First-principles data

Task: estimate the PET-MAD-S 1.6 (machine-learned potential) result for Y-site Ca (Ca_Y) (6-fold site) in YNi3Ga2 (P6/mmm, no. 191) (1 in 6).
Answer: ΔE_sub 0.5 eV

Q: What does DFT (r2SCAN) give for the (11-20) surface plane of InAl3As2Sb2 (R3m, no. 160) (4.3 Å film)?
A: The ionization potential is 5.5 eV.

Q: What does HISS+SOC give for W2Mo3S9Se (Cm, no. 8)?
A: The m_e* is 0.49 mₑ.

Task: estimate the hybrid DFT (HSE06) result for a (110) film of ScPt2In (about 7 Å thick, with Al for the outermost In).
Answer: theoretical E_gap 0.0 eV

Task: estimate the DFT (PBEsol) result for a neutral vacancy on the Cd sublattice (V_Cd) (site 3 of 4) in Cd4ZnSeTe4 (Cm, no. 8) (30-atom cell, from the pure elements).
Answer: energy of formation 2.4 eV

Q: What does DFT (PBEsol) give for a neutral Ga antisite on the Ta site (Ga_Ta) in TaMnGa2 (P4/mmm, no. 123) (32-atom cell) (remark: doubtful)?
A: The total magnetic moment per cell is 21.08 μ_B.

Task: estimate the optB88-vdW result for ZrNbTe4 (P-3m1, no. 164).
Answer: N(E) within ~0.4 eV of E_F 0.503 states/eV per atom

Q: What does PBE0 give for a neutral vacancy on the O sublattice (v_O) (site 1 of 3) in BeV2O6 (C2, no. 5) (36-atom cell)?
A: The theoretical widest band gap in the vicinity of the Fermi level is 3.145 eV, the theoretical energy gap between occupied and unoccupied states is 3.145 eV and the total magnetic moment per cell is 2 μ_B.

Q: What does GAM give for the (001) surface plane of Sc2ZnN (Cmcm, no. 63) (8.8 Å film)?
A: The work function Φ is 3.4 eV.

Q: What does DFT (r2SCAN) give for Pd substituting for Ni (next to 4 Fe, 4 Ni and 4 Pt) in Fe3CoPtNi3 (P4mm) (1 in 12)?
A: The N(E) within ~0.4 eV of E_F is 0.736 states/eV per atom, the spin polarisation near the Fermi level is -56.29 %, the total magnetic moment per cell is 50.6 μ_B and the largest on-site spin moment is 3.068 μ_B.

Task: estimate the DFT (r2SCAN) result for Ta-site Hf (Hf_Ta) (4-fold site) in Ta5B2P (Fmmm, no. 69) (1 in 20).
Answer: lattice parameter a 8.746 angstrom, cell length b 8.743 angstrom, c lattice constant 11.47 angstrom, average nearest-neighbor distance at the 4-coordinate dopant site 2.489 angstrom and change in cell volume per atom 0.572 %

Task: estimate the DFT (PBEsol) result for Mg-site In (In_Mg) in MgLaY (I4mm, no. 107) (1 in 9).
Answer: N(E) within ~0.4 eV of E_F 1.182 states/eV per atom

Q: What does hybrid DFT (HSE06) give for the (10-10) surface plane of ScGaAl2O6 (P-3m1, no. 164) (10.9 Å film)?
A: The electron affinity χ is 3.0 eV.

Q: What does DFT (PBEsol) give for the (001) surface plane of AgAl (Pmmn, no. 59) (14.2 Å film)?
A: The theoretical E_gap is 0.0 eV.

Experimentally, undoped ZnSnP2 (chalcopyrite, I-42d) has a band gap of 1.66 eV (at Γ).
Task: estimate the r2SCAN-L result for Cu substituting for Zn in chalcopyrite ZnSnP2 (I-42d) (1 in 8).
Answer: theoretical widest band gap in the vicinity of the Fermi level 0.929 eV and theoretical energy gap between occupied and unoccupied states 0.000 eV

Task: estimate the DFT (r2SCAN) result for Mo-site Mn (Mn_Mo) in WMoSi2 (P4mm, no. 99) (1 in 8).
Answer: ΔE_sub 0.9 eV